crystal & symmetry & system & method & nearest-neighbor distance of O at the dislocation core, charge state +1 [Å] & Löwdin charge on O at the dislocation core in charge state +1 [e] & core-centre distance of the minimum-energy site, charge +1 [Å] & ΔV/V (Voronoi) of its most favorable site in the clean core (q = +1) [%] \\
\hline
gallium phosphide (GaP) & F-43m & O_P at the Ga core of the 30° Shockley partial dislocation, Burgers vector 1/6⟨112⟩, line along ⟨110⟩, glide plane (111), core structure: glide set, with its core atoms paired along the line, one defect per 15.4 Å of line & DFT (r2SCAN) & 1.94 & -0.68 & 3.0 & -0.3 \\